Q: What does r2SCAN ΔSCF on r2SCAN+rVV10 geometries give for an N atom (in C9H24N3Zr; bonded to 2 C and Zr, and to Zr of the surface) of the adsorbed product of the step O-H* + Zr(NEtMe)4 → O-Zr(NEtMe)3* + HNEtMe on ZrO$_{2}$(001) (monoclinic, hydroxylated, bridging OH at 7.5 nm⁻²) (coverage 0.93 × 10¹⁴ cm⁻²) (remark: not checked against measurements; the product may have lower forms)?
A: The core-level N 1s binding-energy shift (relative to N bonded to 2 C and Zr in gaseous Zr(NEtMe)4) is -0.07 eV, the initial-state part of the N 1s shift (relative to N bonded to 2 C and Zr in gaseous Zr(NEtMe)4) is 0.90 eV and the final-state (screening) part of the N 1s shift (relative to N bonded to 2 C and Zr in gaseous Zr(NEtMe)4) is -0.97 eV.